* Ba2TiSnO6 (Pmm2), -2% biaxial strain in the (001) plane: PBE E_strain 10.70 meV/atom, direction-averaged in-plane stress σ_ip (positive for tension) -6.109 GPa